Within r2SCAN with HSE06 band edges, a K interstitial defect in 3C-carborundum (space group F-43m) (remark: a lower state may be missing) is found to have an upper limit of the stable charge-state range of 1 e and a lowest stable charge state q of 0.00 e. Within HSE06, a Li interstitial defect in trigonal tellurium (space group P3<sub>1</sub>21) (remark: a lower state may be missing; this method missed its lab check) is found to have an upper limit of the stable charge-state range of 1 e and a lowest stable charge state q of 0.00 e. Within HSE06, a substitutional Zn impurity at the Ga site in corundum-type gallia (remark: not checked against measurements) is found to have an upper limit of the stable charge-state range of 1 e and a lowest stable charge state q of -1 e. A N interstitial defect in calcium difluoride (CaF<sub>2</sub>) (space group Fm-3m) was studied in HSE06 (remark: a lower state may be missing; a further charge may be stable; the carriers may be the host's own; a charge may not be stable; this method missed its lab check), where its upper limit of the stable charge-state range equals 3 e. A substitutional Mg impurity at the Ga site in CuAu-ordered Ga<sub>0.5</sub>Al<sub>0.5</sub>As (space group P-4m2) (an ordered alloy) was studied in r2SCAN with HSE06 band edges (remark: this method missed its lab check), where its upper limit of the stable charge-state range equals 0.00 e and its lowest stable charge state q equals -1 e. Within HSE06, a Pd interstitial defect in wurtzite zinc monoxide (space group P6<sub>3</sub>mc) (remark: a lower state may be missing; a further charge may be stable; this method missed its lab check) is found to have an upper limit of the stable charge-state range of 2 e and a lowest stable charge state q of 0.00 e. A substitutional Cl impurity in carbon (C) (space group Fd-3m) was studied in DD-RSH-CAM (remark: a charge may not be stable), where its upper limit of the stable charge-state range equals 3 e and its lowest stable charge state q equals -2 e. Within HSE06, a substitutional C impurity at the S site in 1T-hafnium(IV) sulfide (remark: a further charge may be stable) is found to have an upper limit of the stable charge-state range of 2 e and a lowest stable charge state q of -2 e.